Within TM, Mg3GeSe4 in I-42m is found to have a calculated E_g^dir of 1.876 eV.
Ba4Hf3O10 (barium hafnium oxide) in No. 139 (+1.5% shear strain between [100] and [001]) was studied in hybrid DFT (HSE06), where its calculated E_g^dir equals 5.281 eV, its strain energy E_s equals 0.720 meV per atom and its shearing stress (τ) equals 0.997 GPa.
Within TASK, NaYOsH6 (sodium yttrium osmium hydride) in No. 216 (at 8 GPa) is found to have a calculated E_g^dir of 3.901 eV.
Sn2Ge2STe3 in R3m (-1.5% biaxial strain in the (0001) plane) was studied in PBE0, where its calculated E_g^dir equals 1.350 eV.
Li2GaAlSe2S2 in C2 (on the lattice of Li2InAlSe2S2) was studied in r²SCAN0, where its calculated E_g^dir equals 3.911 eV.
Within DFT-PBEsol, Mg3BAsO3 in P63/mmc is found to have a calculated E_g^dir of 0.772 eV.
beta-tungsten disilicide (+1% biaxial strain in the (10-10) plane) was studied in B3PW91, where its calculated E_g^dir equals 1.498 eV.
YBS3 in No. 12 was studied in evGW0@r²SCAN, where its calculated E_g^dir equals 3.096 eV.
SnGeSiO6 in No. 149 (-4.5% biaxial strain in the (0001) plane) was studied in DD-r²SCANH, where its calculated E_g^dir equals 6.720 eV.
LuAuO2 in R-3m was studied in N12, where its calculated E_g^dir equals 2.747 eV.
InGaAlSb3 (indium gallium aluminum antimonide) in No. 9 was studied in PBE0, where its calculated E_g^dir equals 1.524 eV.
Within optB86b-vdW, Al3BP3As in No. 25 (+0.75% biaxial strain in the (001) plane) is found to have a calculated E_g^dir of 0.755 eV.